{"formula": "CaIn2SiO6", "sg": "Cc", "xc": "DFT-HSE06", "average distance from the In site to its first coordination shell [Å]": 2.124}
{"formula": "RbInBiH", "sg": "P3m1", "xc": "DFT-r2SCAN", "remark": "doubtful", "average distance from the In site to its first coordination shell [Å]": 1.829}
{"formula": "In3BN3P", "sg": "Cm", "xc": "DFT-r2SCAN", "remark": "doubtful: the result may have an error that comes from the set-up or the analysis", "average distance from the In site to its first coordination shell [Å]": 2.201}